Simulation summary

1. gas-phase reaction RuCp(allyl)(CO) → RuCp(CO) + allyl: ωB97M(2)//PBE0-D3(BJ) (remark: not checked against measurements; far from the other functionals) bond dissociation enthalpy at 298 K 391.4 kJ/mol
2. gas-phase reaction RuCpMe(CO)2 → RuCp(CO)2 + Me: r2SCAN-D4//PBE0-D3(BJ) (remark: not checked against measurements) bond dissociation enthalpy at 298 K 216.2 kJ/mol
3. the gas-phase reaction Ga(allyl)Me2 → GaMe2 + allyl: PBE0-D3(BJ) (remark: not checked against measurements) bond dissociation enthalpy at 298 K 239.4 kJ/mol, reaction entropy at 298 K and 1 bar 160 J/(mol K)
4. gas-phase reaction InBr3 → InBr2 + Br: PBE0-D3(BJ) (remark: not checked against measurements) bond dissociation enthalpy at 298 K 301.2 kJ/mol, reaction entropy at 298 K and 1 bar 143 J/(mol K)
5. the gas-phase reaction SbMe2(NHtBu) → SbMe2 + NHtBu: PBE0-D3(BJ) (remark: not checked against measurements) bond dissociation enthalpy at 298 K 240.6 kJ/mol, reaction entropy at 298 K and 1 bar 186 J/(mol K)
6. gas-phase reaction SiF3 → SiF2 + F: ωB97M(2)//PBE0-D3(BJ) bond dissociation enthalpy at 298 K 423.6 kJ/mol
7. gas-phase reaction NbBr2 → NbBr + Br: CCSD(T)//PBE0-D3(BJ) (remark: not checked against measurements) bond dissociation enthalpy at 298 K 436.6 kJ/mol
8. the gas-phase reaction Cu(triaz) → Cu + triaz, triaz: 1,3-diisopropyltriazenido: ωB97M-V//PBE0-D3(BJ) (remark: not checked against measurements) bond dissociation enthalpy at 298 K 267.4 kJ/mol, Gibbs energy of reaction at 298 K and 1 bar 227 kJ/mol, Gibbs energy of reaction at 500 K and 1 bar 197 kJ/mol, Gibbs energy of reaction at 700 K and 1 bar 168 kJ/mol
9. gas-phase reaction Ge(GeH3)Cl3 → GeCl3 + GeH3: ωB97M(2)//PBE0-D3(BJ) bond dissociation enthalpy at 298 K 286.9 kJ/mol
10. the gas-phase reaction Zr(NHtBu)(NMe2)3 → Zr(NMe2)3 + NHtBu: ωB97M-V//PBE0-D3(BJ) (remark: not checked against measurements) bond dissociation enthalpy at 298 K 402.8 kJ/mol, Gibbs energy of reaction at 298 K and 1 bar 347 kJ/mol, Gibbs energy of reaction at 500 K and 1 bar 306 kJ/mol, Gibbs energy of reaction at 700 K and 1 bar 265 kJ/mol
11. the gas-phase reaction Ti(OMe)4(OH2) → Ti(OMe)4 + H2O: PBE0-D3(BJ) (remark: not checked against measurements) bond dissociation enthalpy at 298 K 30.5 kJ/mol, reaction entropy at 298 K and 1 bar 155 J/(mol K)
12. gas-phase reaction GeH3(CF3) → GeH3 + CF3: ωB97M-V//PBE0-D3(BJ) bond dissociation enthalpy at 298 K 321.3 kJ/mol, Gibbs energy of reaction at 298 K and 1 bar 271 kJ/mol, Gibbs energy of reaction at 500 K and 1 bar 237 kJ/mol, Gibbs energy of reaction at 700 K and 1 bar 204 kJ/mol
13. gas-phase reaction PF3 → PF2 + F: CCSD(T)//PBE0-D3(BJ) bond dissociation enthalpy at 298 K 546.3 kJ/mol
14. gas-phase reaction Cu(hfac)2(AsH3) → Cu(hfac)2 + AsH3, hfac: hexafluoroacetylacetonato: ωB97M(2)//PBE0-D3(BJ) (remark: this method missed its lab check) bond dissociation enthalpy at 298 K 22.7 kJ/mol
15. the gas-phase reaction CoCp(CO)(thf) → CoCp(thf) + CO, thf: tetrahydrofuran: r2SCAN-D4//PBE0-D3(BJ) (remark: this method missed its lab check; the functionals disagree widely; a ground state's spin is unsure) bond dissociation enthalpy at 298 K 179.5 kJ/mol
16. gas-phase reaction AlEtCl2 → AlCl2 + Et: ωB97M(2)//PBE0-D3(BJ) (remark: not checked against measurements) bond dissociation enthalpy at 298 K 330.8 kJ/mol
17. gas-phase reaction SiH2(NHtBu)2 → SiH(NHtBu)2 + H: ωB97M-V//PBE0-D3(BJ) bond dissociation enthalpy at 298 K 397.1 kJ/mol, Gibbs energy of reaction at 298 K and 1 bar 361 kJ/mol, Gibbs energy of reaction at 500 K and 1 bar 335 kJ/mol, Gibbs energy of reaction at 700 K and 1 bar 309 kJ/mol
18. the gas-phase reaction As(hmds)3 → As(hmds)2 + hmds, hmds: bis(trimethylsilyl)amido: ωB97M-V//PBE0-D3(BJ) (remark: not checked against measurements) bond dissociation enthalpy at 298 K 245.4 kJ/mol, Gibbs energy of reaction at 298 K and 1 bar 159 kJ/mol, Gibbs energy of reaction at 500 K and 1 bar 101 kJ/mol, Gibbs energy of reaction at 700 K and 1 bar 45 kJ/mol
19. gas-phase reaction HfF → Hf + F: CCSD(T)//PBE0-D3(BJ) (remark: not checked against measurements; spin-orbit coupling is treated only roughly) bond dissociation enthalpy at 298 K 658.3 kJ/mol
20. gas-phase reaction PBr2 → PBr + Br: ωB97M-V//PBE0-D3(BJ) bond dissociation enthalpy at 298 K 258.1 kJ/mol, Gibbs energy of reaction at 298 K and 1 bar 224 kJ/mol, Gibbs energy of reaction at 500 K and 1 bar 201 kJ/mol, Gibbs energy of reaction at 700 K and 1 bar 178 kJ/mol
21. gas-phase reaction SnCl3(NCO) → SnCl3 + NCO: r2SCAN-D4//PBE0-D3(BJ) (remark: not checked against measurements) bond dissociation enthalpy at 298 K 320.4 kJ/mol
22. the gas-phase reaction SnMe3(iPr) → SnMe3 + iPr: PBE0-D3(BJ) bond dissociation enthalpy at 298 K 245.9 kJ/mol, reaction entropy at 298 K and 1 bar 186 J/(mol K)
23. the gas-phase reaction AsH2(SH) → AsH2 + SH: ωB97M(2)//PBE0-D3(BJ) (remark: not checked against measurements) bond dissociation enthalpy at 298 K 255.8 kJ/mol
24. gas-phase reaction Fe(acac)2 → Fe(acac) + acac, acac: acetylacetonato: ωB97M(2)//PBE0-D3(BJ) (remark: not checked against measurements; a ground state's spin is unsure) bond dissociation enthalpy at 298 K 476.2 kJ/mol